a Σ13(510) grain boundary in W with H in hole 1 and S for its roomy atom by r²SCAN (our DFT code, on a learned potential's structure) => specific resistance γR 1.460 fΩ m²
(10-13) grain boundary in Ru (structure 2) with a vacancy at the tight site in a 2-fold supercell by LDA (CP2K, unrelaxed, minimal basis) => specific resistance γR 0.4837 fΩ m²
Σ3 twist (110) grain boundary in Mo with S for its roomy atom and S for its tight atom, in a 2-fold cell by LDA (CP2K, unrelaxed, basis: double-ζ polarised) => specific resistance γR 1.089 fΩ m²
a (10-13) grain boundary in Ru with S in hole 1 and C in hole 2 by LDA (SIESTA, on a learned potential's structure, single-ζ) => specific resistance γR 0.7872 fΩ m²
Σ5(210) grain boundary of Cu doped interstitially with S at site 1 by r²SCAN (CP2K, on a learned potential's structure) => specific resistance γR 0.8418 fΩ m²
Co Σ11(113) GB + B_i (site 1) + H_i (site 3) by LDA (SIESTA, relaxed, single-ζ) => specific resistance γR 0.5849 fΩ m²
Mo Σ3(111) GB with S (site 1) and C (site 3) interstitials by LDA (SIESTA, on a learned potential's structure, single-ζ) => specific resistance γR 1.250 fΩ m²
Ir Σ5(210) GB with interstitial S (site 1) and substitutional S (compressed site) by LDA (SIESTA, on a learned potential's structure, single-ζ) => specific resistance γR 1.422 fΩ m²
Cu Σ5(210) GB + C_i (site 1) + C_Cu (loose site) in a ×2 cell by LDA (SIESTA, on a learned potential's structure, single-ζ) => specific resistance γR 0.8304 fΩ m²
Σ = 11 (113) boundary in iridium by r²SCAN (our DFT code, on a learned potential's structure) => specific resistance γR 0.2881 fΩ m²
Σ5(310) grain boundary of Mo doped interstitially with C at site 1 by LDA (CP2K, unrelaxed, minimal basis) => specific resistance γR 0.6867 fΩ m²
Ru (10-13) grain boundary with C segregated to interstitial sites 1 and 3 by LDA (CP2K, unrelaxed, basis: double-ζ polarised) => specific resistance γR 0.4813 fΩ m²
a Σ3(111) grain boundary in Ir with Cl for its roomy atom, in a 2-fold cell by LDA (CP2K, on a learned potential's structure) => specific resistance γR 0.6944 fΩ m²
Σ5(310) GB of Mo co-doped with O and C at interstitial positions 1 and 3, respectively, with another C replacing Mo at the compressed site by LDA (CP2K, unrelaxed, minimal basis) => specific resistance γR 0.898 fΩ m²
a (10-12) grain boundary in Ru with O in hole 1 by LDA (SIESTA, unrelaxed, minimal basis) => specific resistance γR 0.5492 fΩ m²
a Σ13(134) grain boundary in Mo by r²SCAN (our DFT code, on a learned potential's structure) => specific resistance γR 0.7818 fΩ m²
F-doped Ru (10-11) GB (substitutional, tight site) by LDA (CP2K, on a learned potential's structure) => specific resistance γR 0.4718 fΩ m²
Mo Σ17(530) boundary (O in interstitial void no. 1) by LDA (SIESTA, unrelaxed, minimal basis) => specific resistance γR 0.5852 fΩ m²